rhombohedral Sn5STe4 (space group R-3m, No. 166)
functional: DFT-HSE06
remark: doubtful: it includes the strain energy of another functional's geometry
formation energy: -0.27 eV/atom

Hf2WCr2Mo (space group C2/m)
functional: revTPSS
remark: doubtful: it includes the strain energy of another functional's geometry
formation energy: -0.09 eV/atom

hexagonal hafnium mononitride (space group P63/mmc, No. 194), starting prototype: NiAs
functional: revTPSS
formation energy: -1.48 eV/atom
experimental value: HfN (Fm-3m): formation enthalpy = -373.6 kJ/mol (298.15 K)

orthorhombic BaMg6Ag2Au2 (space group Amm2, No. 38)
functional: r²SCAN+rVV10
remark: doubtful: it includes the strain energy of another functional's geometry
formation energy: -0.37 eV/atom

trigonal Co3CuIn4 (space group P3m1, No. 156)
functional: r²SCAN+rVV10
formation energy: 0.36 eV/atom

TiNb3Co2Si4 (space group C2)
functional: DFT-PBEsol
formation energy: -0.78 eV/atom

tetragonal Sc2Rh4Pd2B (space group I4/mmm, No. 139)
functional: DFT-HSE06
remark: doubtful: it includes the strain energy of another functional's geometry
formation energy: -0.94 eV/atom

monoclinic NaNi2In2 (space group C2/m, No. 12)
functional: DFT-HSE06
formation energy: 0.01 eV/atom

NpF3 (space group P63/m)
functional: DFT-PBEsol
formation energy: -3.29 eV/atom

tetragonal TaVCo (space group P4/nbm, No. 125)
functional: DFT-PBEsol
formation energy: -0.15 eV/atom

orthorhombic Li2SnS2Se (space group Cmc21, No. 36)
functional: DFT-HSE06
remark: doubtful: it includes the strain energy of another functional's geometry
formation energy: -0.97 eV/atom

Sr2NiO4 (space group Fd-3m)
functional: DFT-PBEsol
formation energy: -1.59 eV/atom

orthorhombic Pb4SSe2Te (space group Imma, No. 74), ordered Imma structure with 62% unlike-atom pairs
functional: WC
remark: doubtful: it includes the strain energy of another functional's geometry
formation energy: -0.51 eV/atom

orthorhombic InBPSb (space group P2221, No. 17)
functional: optPBE-vdW
remark: doubtful: it relaxed to a cell whose proportions differ from the given one's by over 8%
formation energy: 0.22 eV/atom

tetragonal CaMg2Ag4 (space group I4/mmm, No. 139)
functional: DFT-r2SCAN
formation energy: -0.23 eV/atom

orthorhombic Ca2Co2Cu (space group Immm, No. 71)
functional: AM05
remark: doubtful: it includes the strain energy of another functional's geometry
formation energy: 0.16 eV/atom

tetragonal MgZrCoIn (space group P4222, No. 93)
functional: optB86b-vdW
remark: doubtful: it includes the strain energy of another functional's geometry
formation energy: -0.02 eV/atom

AgCd2InS4 (space group Cm)
functional: DFT-PBEsol
formation energy: -0.52 eV/atom

trigonal Ir2Co7Ni (space group P3m1, No. 156)
functional: DFT-r2SCAN
remark: doubtful: it includes the strain energy of another functional's geometry
formation energy: 0.04 eV/atom

cubic Hf3Ir (space group Pm-3n, No. 223)
functional: DFT-PBEsol
formation energy: -0.46 eV/atom

In5AlN3Sb3 (space group P3m1)
functional: MS-B86bl
remark: doubtful: it includes the strain energy of another functional's geometry
formation energy: 0.24 eV/atom

orthorhombic WRh (space group Amm2, No. 38)
functional: DFT-HSE06
remark: doubtful: it includes the strain energy of another functional's geometry
formation energy: -0.07 eV/atom

MgPtAu6 (space group I4/mmm)
functional: DFT-PBEsol
formation energy: -0.24 eV/atom

Zr2CoAu3 (space group P4mm)
functional: mBEEF
remark: doubtful: it includes the strain energy of another functional's geometry
formation energy: -0.63 eV/atom